Simulation summary

We ran r2SCAN+D3(BJ) on K2NaSc3Se6 (Cm, #8) and found that its calculated band gap is 1.8 eV.